{"compound": "Pb2SnSeTe2", "space_group": "P3m1", "system": "(11-20) surface, 11.1 Å film", "method": "HSE06", "mean distance to the nearest neighbour [Å]": 2.889, "distance between the film's outermost nuclei [Å]": 9.130, "shortest distance between two atoms [Å]": 2.600}
{"compound": "K3NiO2 (100) surface", "space_group": "P4_2/mnm, tetragonal", "system": "slab thickness = 9.0 Å", "method": "r2SCAN", "mean distance to the nearest neighbour [Å]": 2.135, "distance between the film's outermost nuclei [Å]": 7.430, "shortest distance between two atoms [Å]": 1.714}